| compound | symmetry | system | functional | remark | result |
|---|---|---|---|---|---|
| rhombohedral HfSnPtSe6 | R3 | 2D sheet, 1 layer | SOGGA | doubtful: it includes the strain energy of another functional's geometry | E_form -0.59 eV per atom |
| monoclinic VNbO4 | C2/m | (110) slab, 11.0 Å film | N12 | doubtful: it includes the strain energy of another functional's geometry | specific surface energy 0.74 J m-2 |